Calculated properties

aluminum nitride (AlN), $\mathrm{B_{Al}}$-$\mathrm{C_{N}}$ complex, charge 0, spin 1/2, about C1 symmetry, nucleus: Al with 3 N at 1.87 to 1.88 Å and 1 C at 2.10 Å, 2.1 Å from the atom with the most spin by r²SCAN on HSE06 geometries (remark: the isotropic part lacks core polarization) => ²⁷Al Fermi contact coupling A$_{iso}$ 64.8 MHz, ²⁷Al dipolar hyperfine coupling b (A$_{∥}$ = a$_{iso}$ + 2b) 16.5 MHz
alpha-Al2O3 (space group R-3c), interstitial Ni, charge +1, spin 1/2, about Ci symmetry, nucleus: Al with 6 O at 1.83 to 1.99 Å, 3.7 Å from the atom with the most spin, mean of 2 alike by r²SCAN on HSE06 geometries (remark: the isotropic part lacks core polarization) => ²⁷Al Fermi contact coupling A$_{iso}$ -2.15 MHz, ²⁷Al dipolar hyperfine coupling b (A$_{∥}$ = a$_{iso}$ + 2b) 0.34 MHz